{"compound": "bare Rh(111) surface", "system": "B atom (bonded to 3 H, and to 3 Rh of the surface) of intact adsorbed BH3, coverage 1.01 per nm²", "method": "RPBE ΔSCF on r2SCAN+rVV10 geometries", "remark": "not checked against measurements", "core-level B 1s binding-energy shift (relative to B bonded to 3 H in gaseous BH3, after adding the adsorbate-free surface's work function) [eV]": -4.06}
{"compound": "third transition state in the aqueous cleavage of the Si-O bond of Si(CH3)(OH)2-OSiH3 (a cluster model of a low-k organosilicate) by H2F3⁻", "system": "3 further explicit waters, etchant at 1 mol/L, associative path; at this point: Si-O breaks and 2 H transfers", "method": "B3LYP-D4/C-PCM", "Si-O distance (bond to the leaving group) [Å]": 1.994, "magnitude of the imaginary frequency [cm-1]": 120}
{"compound": "nitrogen substituting for oxygen in amorphous In2O3", "system": "at an O site originally bonded to In at 2.06 Å, In at 2.08 Å, In at 2.19 Å, In at 2.24 Å", "method": "HSE06", "remark": "a learned potential made the glass; not checked against measurements, and a related check on crystals missed; a single hole may be bound too weakly; one site in one model", "transition level below conduction band (+1/0) [eV]": 0.33, "transition level below conduction band (0/-1) [eV]": 0.72, "transition level above valence band (+1/0) [eV]": 1.77, "transition level above valence band (0/-1) [eV]": 1.38}
{"compound": "interstitial O in amorphous In-Ga-Zn oxide (In:Ga:Zn = 3:1:1)", "system": "at a site where it rests at charge 0 as a peroxide ion, with O bonded to Zn at 1.96 Å, In at 2.22 Å, In at 2.26 Å, and O bonded to Ga at 2.03 Å, Zn at 2.05 Å, In at 2.59 Å", "method": "r2SCAN", "remark": "a learned potential made the glass; not checked against measurements, and a related check on crystals missed; a single hole may be bound too weakly; one site in one model; a lower form of another sort isn't counted", "effective correlation energy U [eV]": -0.25}
{"compound": "gaseous WFCl3", "system": "name: trichlorofluorotungsten", "method": "ωB97M-V//ωB97X-D3(BJ)", "ground-state spin multiplicity": 3}
{"compound": "gaseous SiCl4(NHMe2)⁻", "system": "doublet, anion of: tetrachloro(dimethylamine)silicon", "method": "ωB97X-D3(BJ)", "highest Hirshfeld spin population on one Cl atom": 0.15, "Hirshfeld spin population on the dimethylamine ligand": 0.11}
{"compound": "gaseous Bi(SH)3", "system": "name: tris(sulfanyl)bismuth", "method": "ωB97X-D3(BJ)", "Bi-S distance (center to ligand) [Å]": 2.486, "smallest S-Bi-S angle [degrees]": 92, "largest S-Bi-S angle [degrees]": 99}
{"compound": "reaction Ni(iPr-amd)2* → Ni(CH3CH(CH3)NC(CH2)NCH(CH3)CH3)(iPr-amd)* + H* on Ni/Si-terminated NiSi(111) precovered with 2.6 H per nm²", "system": "1.54 nm² cell, iPr-amd: N,N'-diisopropylacetamidinate", "method": "harmonic transition-state theory on optB88-vdW//rev-vdW-DF2", "remark": "the same calculation in rev-vdW-DF2 missed its lab check on clean surfaces' barriers; the layer rearranges into a higher form than its reference, and a lower one may exist; may be too fast, as any rise to the separated fragments isn't counted", "log10 of the reaction probability per collision from the gas (300 °C, if the layer doesn't block it)": 0.0}
{"compound": "bare TiN(100) surface", "system": "reaction Mo(C6H6)2 → C12H11Mo* + H* (by C-H scission, on the surface's metal atoms) at a full inhibitor layer of acetylacetone (enol) (bound by Hacac → C5H7O2* + ½ H2; 3.4 per nm²), less one molecule per cell,, 1.78 nm² cell", "method": "rev-vdW-DF2//r2SCAN+rVV10", "remark": "not checked against measurements; a structure isn't fully relaxed; from a constrained structure, not a true saddle", "transition-state energy (relative to the separated reactants) [eV]": 2.80, "shift of the transition-state energy by the inhibitor (inhibited less uninhibited surface, each at its best site) [eV]": 2.32}
{"compound": "Si", "system": "Pt–F defect pair (Pt_{Si}–F_{i}), charge 0, spin 1/2, about Cs symmetry", "method": "r2SCAN on HSE06 geometries", "remark": "sensitive to the k-mesh", "net spin on all the F atoms [electrons]": 0.00, "net spin on all the Pt atoms [electrons]": 0.19, "net spin on all the Si atoms [electrons]": 0.81}
{"compound": "Al adatom on Al/Ta-terminated D022 Al3Ta(112)", "system": "ideal cut", "method": "r2SCAN", "remark": "not checked against measurements; uses lower magnetic states in which it wasn't relaxed", "Vineyard attempt frequency (along [11-1]) [THz]": 2.1, "magnitude of the saddle's imaginary frequency (along [11-1]) [THz]": 2.5}
{"compound": "breakup of the free Se(SH)⁺ cation into a neutral Se atom and the fragment ion SH⁺", "method": "ωB97M-V//ωB97X-D3(BJ)", "remark": "not checked against measurements; a ground state's spin is unsure", "dissociation energy at 0 K [eV]": 3.99}
{"compound": "gas-phase ion-pair formation e⁻ + ZrCpBr3 → ZrBr3⁺ + Cp⁻ + e⁻", "method": "PBE0-D3(BJ)//ωB97X-D3(BJ)", "remark": "not checked against measurements", "thermochemical threshold energy at 0 K [eV]": 10.10}
{"compound": "Ge", "system": "substitutional Mg dopant (Mg_{Ge})", "method": "r2SCAN", "Bader charge of the Mg atom (defect charge 0) [e]": 1.51, "Bader charge of the Mg atom (defect charge -1) [e]": 1.52, "Bader charge of the Mg atom (defect charge -2) [e]": 1.53}
{"compound": "OH-terminated amorphous HfO2 (6.7 OH nm⁻²)", "system": "reaction [C6H5N]H* + Hf(NEtMe)4 → [C6H5N]Hf(NEtMe)3* + HNEtMe (Hf(NEtMe)4 = tetrakis(ethylmethylamido)hafnium) at a full inhibitor layer of aniline (bound by aniline + OH* → C6H6N* + H2O; 4.2 per nm²), 1.19 nm² cell", "method": "rev-vdW-DF2//r2SCAN+rVV10", "remark": "not checked against measurements; one patch of a glass that a learned potential made", "reaction energy (from the separated reactants to the adsorbed products) [eV]": 1.89, "reaction energy (from the separated reactants to the separated products) [eV]": 1.28}
{"compound": "gaseous RhMe2⁺", "system": "triplet, cation of: dimethylrhodium", "method": "B2GP-PLYP-D3(BJ)//ωB97X-D3(BJ)", "remark": "the singlet is spin-contaminated, so the true gap may differ much; a ground state's spin is unsure", "electronic energy of the singlet relative to the triplet [eV]": 0.03}
{"compound": "V_O with H and F added, near the amorphous Al2O3/amorphous InGaZn4O7 interface", "system": "0.1 Å into the amorphous Al2O3 from interface 1", "method": "r2SCAN", "remark": "one site in one model; a nearby site is lower; a lower state of another sort isn't counted; a lower structure may be missing; not checked against measurements", "passivation reaction energy (negative if exothermic) exchanging atoms with H2 molecules and F2 molecules (Fermi level at mid-gap of amorphous InGaZn4O7) [eV]": -5.59, "passivation reaction energy (negative if exothermic) from HF (Fermi level at mid-gap of amorphous InGaZn4O7) [eV]": -2.77}
{"compound": "amorphous In_2Ga_1Zn_1O_x", "method": "HSE06", "remark": "a learned potential made the glass", "share of the lowest empty state on In [%]": 30, "share of the lowest empty state on Ga [%]": 8, "share of the lowest empty state on Zn [%]": 10, "share of the lowest empty state on O [%]": 51}
{"compound": "amorphous InGaZnO_x (In/Ga/Zn molar ratio 1/3/2)", "system": "Zn atom (neighbours O at 1.94, 1.97, 2.09 and 2.49 Å; nearest metal In at 2.92 Å; 2.02 Å from the defect) at an O vacancy (charge +1; the missing O was bonded to 1 In, 1 Ga and 1 Zn; nearest metals Ga at 1.7 Å, Zn at 2.0 Å, In at 2.5 Å, Ga at 3.1 Å and In at 3.5 Å)", "method": "HSE06 on r2SCAN geometries", "remark": "a learned potential made the glass; this form is never the stable one in HSE06", "net s spin on the atom (in its PAW sphere) [electrons]": 0.024, "net p spin on the atom (in its PAW sphere) [electrons]": 0.034, "net d spin on the atom (in its PAW sphere) [electrons]": 0.010}
{"compound": "Si vacancy near the interface of SiO2 on 4H-SiC(11-20)", "system": "6.8 Å into the 4H-SiC from interface 2, at a site bonded to 4 C, Fermi level at the VBM of 4H-SiC, against Si", "method": "r2SCAN", "remark": "one site in one model; the defect moves or rebonds away from this site; not checked against measurements", "formation energy (charge +2) [eV]": 4.75, "formation energy (charge +1) [eV]": 5.69, "formation energy (charge 0) [eV]": 7.32}
{"compound": "antipolar orthorhombic (Pbca) HfO2 with Ti on 6.25% of the cation sites", "system": "stress-free, one quasi-random Hf30Ti2O64 cell", "method": "LDA", "remark": "not checked against measurements", "shortest edge of the pseudocubic cell [Å]": 4.929, "middle edge of the pseudocubic cell [Å]": 4.986, "longest edge of the pseudocubic cell [Å]": 5.161}
{"compound": "the gas-phase dissociative ionization e⁻ + MgHEt → MgH + C2H5⁺ + 2 e⁻", "method": "r2SCAN-D4//ωB97X-D3(BJ)", "remark": "not checked against measurements", "thermochemical threshold energy at 0 K [eV]": 10.37}
{"compound": "(111) surface of platinum carrying 0.9 Cl per nm² on the terrace", "system": "etch step *PtCl + *Cl → PtCl2(g) (the Pt is an adatom, and takes Cl from the terrace), 1.07 nm² cell", "method": "r2SCAN+rVV10", "remark": "not checked against measurements; its electronic state is in doubt; the open-shell product is less sure", "reaction energy (to the separated products) [eV]": 3.54, "desorption energy of the gaseous product [eV]": 3.36, "desorption energy of the gaseous product (from its lowest adsorbed form found) [eV]": 3.72}
{"compound": "Hf0.5Zr0.5O2:Ca (Pca2₁, 3.12% cation-site substitution, 1.56% of O sites vacant for charge balance)", "system": "clamped to the polar phase's (111) plane at -3% biaxial strain, in its own lowest orientation, one quasi-random Zr16Hf15CaO63 cell", "method": "HSE06 on r2SCAN+rVV10 geometries", "remark": "not checked against measurements", "energy relative to the polar Pca21 film [meV per formula unit]": -0.5}